First-principles data

With r²SCAN+rVV10, we obtain for a surface Zn atom (bonded to 3 F and O, and to Cl of the adsorbate; 1.3 Å below the adsorbate-free surface's top heavy atom) beside reacted TaCl5 (split into Cl4Ta (on F, O and Zn) and Cl (on Zn)) on fluorinated wurtzite ZnO(10-10), with 11.9 F per nm² (coverage 0.75 per nm²) (remark: the surface is metastable, as it has a lower form; other products may be lower) a shortest Zn-F bond distance of 1.93 angstrom, a maximum Zn–F bond length of 2.12 angstrom, a d_Zn-O of 2.04 angstrom and a Zn–Cl(ads) bond length of 2.28 angstrom.